Calculated properties

We ran DFT-r2SCAN on KTl<sub>3</sub>Cr<sub>2</sub>V<sub>2</sub>Cl<sub>10</sub>F<sub>2</sub> (P1, #1) and found that its computed bandgap energy is 0.65 eV.
We ran DFT-HSE06 on copper(I) perrhenate (P3<sub>1</sub>21, #152) and found that its computed bandgap energy is 2.65 eV.
When SbB<sub>3</sub>O<sub>6</sub> (P2<sub>1</sub>2<sub>1</sub>2<sub>1</sub>, #19) is calculated with DFT-HSE06, the computed bandgap energy is 5.62 eV.
We ran r2SCAN0 on RbCa23BiZr3O32 (Cm) and found that its computed bandgap energy is 5.06 eV.
We ran DFT-HSE06 on Li<sub>2</sub>La<sub>8</sub>Si<sub>6</sub>O<sub>24</sub>(O<sub>2</sub>) (P-3, #147) and found that its computed bandgap energy is 4.89 eV.
We ran r2SCAN+rVV10 on CdZn3Ga4Sb4Te4 (R3m) (remark: without spin-orbit coupling) and found that its computed bandgap energy is 0.09 eV.
When ZnHfO<sub>3</sub> (R-3c, #167) is calculated with DFT-HSE06, the computed bandgap energy is 5.21 eV.
When HgMnGe2Te2O12 (P-3) is calculated with r2SCAN+U, the computed bandgap energy is 1.32 eV.
We ran DFT-HSE06 on TlYTeSe (P2<sub>1</sub>/m, #11) and found that its computed bandgap energy is 1.74 eV.
We ran DFT-HSE06 on AlTeI (Pnma, #62) and found that its computed bandgap energy is 3.02 eV.
We ran DFT-HSE06 on LiAl<sub>2</sub>SbTe<sub>2</sub> (Cmc2<sub>1</sub>, #36) and found that its computed bandgap energy is 2.16 eV.
We ran DFT-HSE06 on CeBiHf<sub>6</sub>Si<sub>8</sub>O<sub>32</sub> (I-4, #82) and found that its computed bandgap energy is 0.44 eV.